GAM gives the Sn_Zn defect in zinc-blende ZnTe (on 1 of 16 sublattice sites) a calculated maximum gap around the Fermi energy of 0.398 eV and a calculated E_LUMO − E_HOMO of 0.398 eV. Experimentally, undoped ZnTe (F-43m) has a band gap of 2.26 eV (bulk).